First-principles data

At the r²SCAN level, the scandium zirconium ruthenium germanide Sc₂ZrRu₃Ge₃ (Amm2, No. 38) shows a plasma frequency of 3.48 eV, a root-mean-square Fermi velocity of 4.49 ×10⁵ m/s, a ρ_0λ product of 19.2 ×10⁻¹⁶ Ω m², a lowest free-carrier plasma energy of 1.17 eV, a maximum plasma frequency of 5.71 eV and a ρλ along the most favorable axis of 7.38 ×10⁻¹⁶ Ω m².
According to r²SCAN, the Mg-Hf-Ni-Ir compound MgHfNiIr (F-43m, No. 216) has a plasma frequency of 5.59 eV, a root-mean-square Fermi velocity of 6.04 ×10⁵ m/s and a ρ_0λ product of 9.88 ×10⁻¹⁶ Ω m².